Computed values

Formula  System  Functional  Remark  Hill average of the bulk modulus, KH [GPa]  Hill shear modulus, GH [GPa]
polar orthorhombic Hf₀.₅Zr₀.₅O₂ whose cation sites are 6.25% La and 6.25% Ga, with 3.12% of the O sites vacant to compensate  zero stress, one Hf₁₄Zr₁₄La₂Ga₂O₆₂ special quasirandom structure (SQS)  GGA-PBEsol  not checked against measurements  190  88
Ge-doped polar orthorhombic Hf₀.₂₅Zr₀.₇₅O₂ (Pca2₁) with Ge on 3.12% of cation sites  zero stress, one Zr₂₄Hf₇GeO₆₄ special quasirandom structure (SQS)  r2SCAN+rVV10  not checked against measurements  207  106